Simulation summary

Formula; Case; Theory; Remark; E_vac − E_VBM [eV]
ordered WSe1.5S0.5; isolated sheet, under an in-plane biaxial strain of +1%; PW91; doubtful; 5.35
Sn2SSe3; sheet; HSE06@PBE; doubtful; 6.66
TiSnF8; sheet; PBE; -; 10.71
NiMgClBr3; isolated sheet; HSE03; -; 7.35
WS2; isolated sheet, uniaxially strained in-plane by +1%, normal to a shortest lattice vector; PBEsol; -; 5.72
BiSb3Se3Te3; isolated sheet, uniaxially strained in-plane by +3%, normal to a shortest lattice vector; PBEsol; doubtful; 5.51
CuF2; isolated sheet, under an in-plane biaxial strain of -1.2%; HSEsol; -; 9.87
InTe; isolated sheet, lattice fixed to that of InSe; PBEsol; -; 4.81
ordered Sb2Se2.5S0.5; isolated sheet, uniaxially strained in-plane by +1.6%, normal to a shortest lattice vector; PBEsol; -; 5.66
GeSb2Te4; sheet, +2% biaxial strain in its plane; PBEsol; doubtful; 4.70
ordered In0.5Ga0.5S; isolated sheet, lattice fixed to that of InGaSe2; PBE+SOC; doubtful; 6.05
ordered VSe1.5Te0.5; isolated sheet; r²SCAN; doubtful; 5.21
SnGeSeTe; isolated sheet, uniaxially strained in-plane by -1.6%, normal to a shortest lattice vector; HSE06@PBE; doubtful; 3.96
GaS; sheet, +1.5% uniaxial strain in its plane, at right angles to a shortest lattice vector; PBE0@PBE; -; 7.12
Sb2Se3; sheet, on the lattice of Sb2S3; PBE0@PBE; -; 5.46
BiSbSe3; isolated sheet, under an in-plane biaxial strain of +2.4%; PBEsol; -; 5.65